Simulation summary

| crystal | case | method | remark | result |
|---|---|---|---|---|
| (101) surface of α-cristobalite SiO₂ with a single-silanol density of 4.9 nm⁻² | Y atom (bonded to 15 C, and to O of the surface) of intact adsorbed YCp3, 0.61 nm⁻² coverage | PBEsol ΔSCF on r2SCAN+rVV10 geometries | its lab check passed, but had no case like this; its calibration, in a metal, may not carry over; less sure for a transition metal in a compound | BE(Y 3d5/2) relative to E_vac of the surface prior to adsorption (single-line experimental calibration) 161.96 eV |
| amorphous indium-zinc oxide (1:5 In:Zn) | Zn atom (bonded to 5 O at 2.00 to 2.18 Å), defect-free, melt-quenched sample 2 | HSE06 on r2SCAN geometries | such values missed their lab check; a learned potential made the glass | C_Q(⁶⁷Zn) 17.3 MHz |
| amorphous indium-gallium oxide (1:1 In:Ga) | In atom (neighbours O at 2.07, 2.10, 2.12 and 2.17 Å; nearest metal Ga at 2.99 Å; 2.06 Å from the defect) with the most spin in its sphere at an O vacancy (charge +1; the missing O was bonded to 3 In and 1 Ga; nearest metals In at 2.1 Å, In at 2.2 Å, In at 2.5 Å, Ga at 3.2 Å and Ga at 3.2 Å) | r2SCAN | a learned potential made the glass; this form is never the stable one in HSE06 | s-orbital spin population in the atom's PAW sphere 0.069 electrons; spin-up minus spin-down p occupancy of the atom's PAW sphere 0.058 electrons; d contribution to the atomic spin moment inside the PAW sphere 0.008 electrons |
| bare (110) face of molybdenum | Mo(CO)6 adsorbed on a full inhibitor layer of C6H6 (bound by C6H6 → C6H5* + ½ H2; 2.6 per nm²), 1.54 nm² supercell | transition-state theory on rev-vdW-DF2//r2SCAN+rVV10 | not checked against measurements; it binds more strongly between the inhibitors; with estimated vibrations | 150 °C rate constant for desorption as the intact molecule, as log10(k/s⁻¹) 12.5 |